Computed values

bare (110)-oriented molybdenum surface, surface Mo atom (bonded to 10 Mo, and to N of the adsorbate; 0.1 Å above the adsorbate-free surface's top heavy atom; one of 3 alike) beside the adsorbed product of the step Hf(NMe2)4 → Hf(NMe2)3* + NMe2*, θ = 0.89 nm⁻² by r2SCAN ΔSCF on r2SCAN+rVV10 geometries (remark: its lab check passed, but had no case like this; the product may have lower forms) -> core-level Mo 3d5/2 binding energy (from the Fermi level, calibrated to one measured line) 227.74 eV, core-level Mo 3d5/2 binding-energy shift (relative to the substrate's own line) -0.15 eV, initial-state part of the Mo 3d5/2 shift (relative to the substrate's own line) -0.05 eV, final-state (screening) part of the Mo 3d5/2 shift (relative to the substrate's own line) -0.10 eV